Calculated properties

NbS2H, sheet, two layers, parallel, S over S by r²SCAN+rVV10 -> calculated bandgap 2.32 eV
Hf2Sn2S2Se5Te in P3m1, 2 + 2 superlattice by rev-vdW-DF2 -> calculated bandgap 0.00 eV
SnPbO2 in Pbcm, 2 + 2 superlattice by DD-RSH-CAM -> calculated bandgap 2.28 eV
Sb2SSe2, sheet, two layers, turned 180°, Se over Se by MGGAC -> calculated bandgap 0.90 eV
CoIrAl2 in P4/mmm, 1 + 1 superlattice by PBEsol -> calculated bandgap 0.00 eV
KCuC2 in P4/mmm by HSE06 -> calculated bandgap 3.04 eV
AgCuCdSnSe4 in I-4 by revPBE0 -> calculated bandgap 1.26 eV
CuIrAl4 in P4/mmm, 1 + 1 superlattice by HSE12s -> calculated bandgap 0.00 eV
GeBi2S2Te2 in Imm2 by HSEsol -> calculated bandgap 0.00 eV
Sn2Ge2SeSTe2 in Pm by r²SCAN+rVV10 -> calculated bandgap 0.62 eV
La2Pd4Sb2AsP in P21/m, 2 + 2 superlattice by HISS+SOC -> calculated bandgap 0.00 eV
Hg2SnGeAs2P2 in P-4, 2 + 2 superlattice by r²SCAN -> calculated bandgap 0.00 eV
PbAt2, sheet, two layers, turned 180°, At over At by HSE06 -> calculated bandgap 2.48 eV
BaSrHgSn in P4/mmm, 1 + 1 superlattice by MS-PBEl -> calculated bandgap 0.00 eV
TiTe in P-6m2 by r²SCAN-L -> calculated bandgap 0.00 eV
Na2GeO3 in Cmc21 by DD-RSH-CAM -> calculated bandgap 7.45 eV
InAl2GaAsPSb2 in P1, 1 + 1 superlattice by optB88-vdW -> calculated bandgap 0.90 eV
MgCdGe2P4 in R3m, 1 + 1 superlattice by AM05 -> calculated bandgap 0.00 eV
RbCsKCu3P2 in R-3m, 2 + 2 superlattice by HSE06 -> calculated bandgap 2.09 eV
ZrTaV2Ge2 in P4mm by AM05 -> calculated bandgap 0.00 eV
TaV5 in P-3m1 by SOGGA -> calculated bandgap 0.00 eV
LiSmSe2 in R-3m by HSE06 (remark: doubtful: the run may have ended in a false, metastable or unconverged electronic or spin state) -> calculated bandgap 0.00 eV
TiNb in Pmmn by PBEsol+DMFT -> calculated bandgap 0.00 eV
LaCuSi in P63/mmc by r²SCAN -> calculated bandgap 0.00 eV